At the HSE06 on r2SCAN geometries level, an O atom (bonded to 3 In and 1 Ga; 2.93 Å from the defect) at an O vacancy (charge 0; the missing O was bonded to 2 In and 1 Ga; nearest metals Ga at 1.8 Å, In at 2.1 Å, In at 2.6 Å, In at 3.1 Å and In at 3.2 Å) in non-crystalline In–Ga–Zn oxide with [In]:[Ga]:[Zn] = 10:1:1 (remark: such values missed their lab check; a learned potential made the glass; it may ionize in a larger cell) shows a ¹⁷O quadrupolar coupling constant C_Q of -2.97 MHz.
At the PBEsol (partly with r2SCAN force constants) + T-matrix and Boltzmann transport level, F on As's site in cubic BAs [F-43m] (charge +1, 1 unpaired electron, F relaxed off the site, no free-carrier scattering, 1e20 defects/cm³) (remark: the same calculation in r2SCAN missed its lab check on dopants that give free carriers; leaves out scattering by the defect's spin or reorientation; from a small supercell, whose images affect the defect strongly) shows a κL reduction at room temperature of 93 % and an excess thermal resistivity at room temperature of 11 m K/kW.
At the ωB97X-D3(BJ) level, the transition state of the gas-phase reaction SiCl3(CH2CH2CH3) + SiH3NHSiH3 → SiCl2(N(SiH3)2)(CH2CH2CH3) + HCl (singlet path; second reactant: a molecular model of an imide bridge; surface modeled: silicon nitride) shows a r(H–Cl) for the bond being formed of 1.84 Å and a Mayer bond index for the forming H-Cl bond of 0.32.
At the RPBE//rev-vdW-DF2 level, the reaction Ir(EtCp)(cod)* + H* → Ir(cod)* + EtCpH* on Al/Ir-terminated IrAl(110) (EtCpH: 1-ethylcyclopentadiene, cod: 1,5-cyclooctadiene) (remark: this method puts whole depositions too far uphill) shows a reaction energy E_rxn, non-interacting separate adsorbates of -1.37 eV.
According to PBEsol ΔSCF on r2SCAN+rVV10 geometries, an S atom (bonded to 2 Si of the surface) of adsorbed atomic S on silicon (100) surface (2×1) whose dimers each carry one hydrogen atom and one OH group, with all the groups on the same side of the row (surface concentration Γ = 0.85 nm⁻²) (remark: its lab check passed, but had no case like this; a bond of the surface opens) has a BE(S 2p3/2) relative to E_vac of the surface prior to adsorption (single-line experimental calibration) of 166.28 eV.
At the DFT-r2SCAN level, an Al dopant on a N site in zirconium nitride [Fm-3m] shows a net Bader charge of aluminum of -0.84 e, an Al site moment, m(Al) of 0.0 μB, a defect relaxation volume of 15.1 Å3 and a minimum Al-Zr distance of 2.45 Å.
At the r2SCAN+rVV10 level, Mo(CO)6 adsorbed on a full inhibitor layer of butylphosphonic acid (bound by BuPO3H2 → PC4H10O3* + ½ H2; 5.9 per nm²) on pristine Mo(110) (surface cell area 1.54 nm²) (remark: not checked against measurements) shows a molecular adsorption energy (negative if bound) of -0.38 eV.
According to transition-state theory on optB88-vdW//r2SCAN+rVV10, the reaction C6H11* + H2O → C6H12O + H* at a full inhibitor layer of 3-hexyne (bound by hexyne + H* → C6H11*; 3.0 per nm²) on hydroxylated monoclinic ZrO2(-111) with 4.5 bridging OH nm⁻² (surface cell area 1.33 nm², p = 10 Pa) (remark: r2SCAN+rVV10 missed its lab check on layers' densities and losses; a higher saddle may lie on the way; with estimated vibrations) has a log10 of the net rate per site in s⁻¹ at 150 °C, ignoring competing reactions of -18.4, a log10 of the net rate per site in s⁻¹ at 250 °C, ignoring competing reactions of -14.1, a log10 of the net rate per site in s⁻¹ at 350 °C, ignoring competing reactions of -11.7 and a log10 of the net rate per site in s⁻¹ at 450 °C, ignoring competing reactions of -10.0.